Simulation summary

Q: What does DD-PBE0 on HSE06 geometries give for a defect pair of an aluminum atom occupying a lanthanum lattice site and a hydrogen interstitial in hexagonal lanthanum sesquioxide (charge 0, spin 1/2, about C1 symmetry, nucleus: La with 7 O at 2.33 to 2.92 Å, 3.74 Å from the atom with the most spin) (remark: this charge is never the stable one; the cell is far too small for this state; the isotropic part lacks core polarization)?
A: The ¹³⁹La Fermi contact hyperfine coupling is 53.2 MHz and the ¹³⁹La dipolar hyperfine term A_dip (A∥ = A_iso + 2A_dip) is 5.52 MHz.